Computed values

a-InZnO (In:Zn = 2:1), In atom (with a share of the trapped electrons; neighbours O at 2.14, 2.26, 2.27 and 2.40 Å; nearest metal In at 2.94 Å; 3.17 Å from the defect) at interstitial H (charge -1; as a hydroxyl; nearest metals In at 2.6 Å, Zn at 2.7 Å, In at 2.7 Å, In at 2.7 Å and Zn at 2.8 Å) | DFT (r2SCAN) (remark: such values missed their lab check, which had only other elements; a learned potential made the glass; it may ionize in a larger cell; metals trap two of the electrons, and in HSE06 such forms are almost never as stable as charge +1) | quadrupole coupling C_Q of ¹¹⁵In: -311 MHz | field-gradient asymmetry η: 0.20
1T-HfS2 (P-3m1), W on Hf's site, with the pure elements as reservoirs | r2SCAN+rVV10 with HSE06 band edges (remark: not checked against measurements) | formation energy with Fermi level in mid gap: 4.52 eV | most stable charge with Fermi level in mid gap: 0.00 e
amorphous Ga-Zn oxide (Ga:Zn = 1:2), Zn atom (neighbours O at 1.87, 1.89 and 1.97 Å; nearest metal Zn at 2.87 Å; 1.81 Å from the defect) at an O vacancy (charge +1; the missing O was bonded to 1 Ga and 3 Zn; nearest metals Ga at 1.7 Å, Zn at 1.8 Å, Zn at 2.6 Å, Zn at 2.6 Å and Zn at 3.5 Å) | LAK on r2SCAN geometries (remark: not checked against measurements; a learned potential made the glass; the isotropic part lacks core polarization; this form is never the stable one in HSE06) | isotropic ⁶⁷Zn hyperfine coupling: 30.7 MHz | principal ⁶⁷Zn hyperfine value (smallest in size): 21.1 MHz | principal ⁶⁷Zn hyperfine value (middle in size): 25.5 MHz | principal ⁶⁷Zn hyperfine value (largest in size): 45.7 MHz
WSi2 (I4/mmm), Al migration by the vacancy mechanism, on Si's site, paired with a vacancy of Si | RPBE on r2SCAN geometries (remark: not checked against measurements; activation energies built on it missed their lab check) | migration barrier (within the (001) plane): 0.59 eV | upper bound on the migration barrier (in all three dimensions): 1.74 eV | top of the highest hop in which the guest moves (above the lowest guest-vacancy pair): 0.53 eV
gas-phase electron-impact dissociative ionization HNiPr₂ + e⁻ → H⁺ + NiPr₂ + 2e⁻, parent molecule: diisopropylamine | B2GP-PLYP-D3(BJ)//ωB97X-D3(BJ) (remark: this method's mean absolute error is over its lab check's limit) | thermochemical threshold energy at 0 K: 17.47 eV
gas-phase formation of Ti(SiH₃)Br₃ and SiH₃Br from TiBr₄ and Si₂H₆ by silylation | transition-state theory with Eckart tunneling on CCSD(T)//ωB97X-D3(BJ) (remark: not checked against measurements; its basis overbinds saddles with such heavy atoms, so the barrier is probably too low) | log10 of the rate constant in cm³ molecule⁻¹ s⁻¹ (100 °C, high-pressure limit): -38.4 | log10 of the rate constant in cm³ molecule⁻¹ s⁻¹ (200 °C, high-pressure limit): -33.3 | log10 of the rate constant in cm³ molecule⁻¹ s⁻¹ (300 °C, high-pressure limit): -29.9 | log10 of the rate constant in cm³ molecule⁻¹ s⁻¹ (400 °C, high-pressure limit): -27.5
Al₃Zr₄ (P6/mmm), 0.2 atomic percent excess zirconium | PBEsol + transition-state theory with r2SCAN vibrations (remark: the same calculation in r2SCAN missed its lab check on diffusion in compounds; leaves out a mechanism that could be faster; a lower path may exist) | Arrhenius activation energy at 300 °C of the net-transport (not tracer) diffusivity of Zr (in the basal plane): 2.34 eV | log10 of the net-transport (not tracer) diffusivity of Zr in cm²/s at 100 °C (in the basal plane): -37.6 | log10 of the net-transport (not tracer) diffusivity of Zr in cm²/s at 300 °C (in the basal plane): -26.6 | log10 of the net-transport (not tracer) diffusivity of Zr in cm²/s at 400 °C (in the basal plane): -23.6
graphite(0001) surface, one impact of a neutral 30 eV Ar atom, incident along the normal, on a line that passes 0.70 Å from C at the top and 0.72 Å from C at the top, slab at 0 K | r2SCAN molecular dynamics (remark: not checked against measurements; one trajectory, not a mean) | number of the slab's bonds left broken: 0.00
the reaction CH2NH* → CH2N* + H* on Si-terminated PtSi(011) (axes b < a < c) | RPBE//rev-vdW-DF2 (remark: not checked against measurements) | reaction energy (each species adsorbed separately): 0.15 eV
N2 adsorbed on Ni/Si-terminated NiSi(010) (axes b < a < c) | r2SCAN+rVV10//rev-vdW-DF2 (remark: the same calculation in rev-vdW-DF2 missed its lab check on binding energies) | harmonic free energy of adsorption at 10 Pa (200 °C): 0.67 eV | harmonic free energy of adsorption at 10 Pa (300 °C): 0.89 eV | harmonic free energy of adsorption at 10 Pa (400 °C): 1.10 eV
Ru(EtCp)2 adsorbed on bare InP(110), coverage 0.68 per nm², intact | rev-vdW-DF2//r2SCAN+rVV10 (remark: the same calculation in r2SCAN+rVV10 missed its lab check) | adsorption energy (negative if bound): -0.83 eV
wurtzite AlN (P6₃mc), N-site P (P_N), charge state +1, 1 unpaired electron, free-carrier scattering neglected, defect concentration 1×10²⁰ cm⁻³, directionally averaged | PBEsol (partly with r2SCAN force constants) + T-matrix and Boltzmann transport (remark: the same calculation in r2SCAN missed its lab check on dopants that give free carriers; the defect's scattering is probably a little low; leaves out scattering by the defect's spin or reorientation; sensitive to a small gap between the defect's levels) | lattice thermal conductivity at 300 K (free paths limited by boundaries to 20 nm): 24.6 W/(m K) | lattice thermal conductivity at 300 K (free paths limited by boundaries to 100 nm): 44.5 W/(m K) | lattice thermal conductivity at 300 K (free paths limited by boundaries to 1000 nm): 63.4 W/(m K)